Calculated properties

TiSi2 (Cmcm), cleavage fracture on (001) planes, C49 structure, a < c < b by r2SCAN (remark: this method missed its lab check; leaves out plastic flow and lattice trapping) → Griffith mode-I fracture toughness (lowest over the crack front's directions) 0.99 MPa m^0.5, Griffith mode-I fracture toughness (highest over the crack front's directions) 1.01 MPa m^0.5